DFT results

H_i near the interfaces of the ZrO2/SiO2/Si(001) stack, d = 1.0 Å on the amorphous ZrO2 side of interface 3 (second SiO2/ZrO2 interface), 1-fold O-bonded in the +1 state, 2-fold Zr-bonded in the -1 state | HSE06 (remark: one site in one model; one charge is only metastable; the H stays a proton, with its electrons on the stack's own atoms; not converged with the cell's size; its depth differs with its charge; this method missed its lab check) | energy of the 0/-1 charge transition level above the valence-band maximum of silicon: -0.90 eV | CTL (0/-1) depth below the Si CBM: 2.03 eV | 0/-1 CTL referenced to the VBM of amorphous ZrO2: 2.38 eV | EC − Et (0/-1, a-ZrO2): 2.68 eV | 0/-1 CTL referenced to the VBM of amorphous SiO2: 2.95 eV | EC − Et (0/-1, a-SiO2): 4.52 eV
Pd at the coincidence-site interface formed by Ru(0001) and low (α) quartz SiO2(0001) with O termination, energetically preferred site, 0.82 nm² of interface per solute atom, 13:4 surface cells matched at 13.9°, mismatch strain of -0.9% and -0.9% taken up by SiO2 | r²SCAN (remark: an idealized interface, with no sites tried inside the SiO2) | shortest Pd-Ru distance from the solute: 2.66 Å | shortest Pd-O distance from the solute: 2.74 Å | shortest Pd-Si distance from the solute: 3.55 Å | Bader charge on the Pd solute atom: -0.08 e | V_Vor(Pd solute): 15.6 Å³
HfSiO4 layer on the (001) surface of silicon, O atom (bonded to 2 Hf at 1.92 to 1.93 Å with an angle of 135°; 1.2 Å from the defect's centre; 2.5 Å into the amorphous HfSiO4 from the interface) at an O vacancy (charge 0; 2.8 Å into the amorphous HfSiO4 from the interface) in a stack | HSE06 (remark: one small model of the interface; includes a wider rearrangement of the stack; atoms move off their sites) | ground-state IAO charge of O: -0.71 e
(CH3)3CNH2 adsorbed on Rh(111) precovered with 1.9 (EtCp) per nm², 1.57 nm² cell | r2SCAN+rVV10//rev-vdW-DF2 (remark: the same calculation in rev-vdW-DF2 missed its lab check on clean surfaces; the slab's lower magnetic state isn't used) | ΔE_ads (negative for stable adsorption): -1.28 eV